* WTiSi2 (Pmm2), +2% biaxial strain in the (001) plane: GGA-PBEsol (remark: doubtful) total energy per atom referenced to zero strain 11.49 meV/atom